DFT results

1. CaAlNO [Pmc21]: r2SCAN+D3(BJ)-ATM volume 13.2 Å³ per atom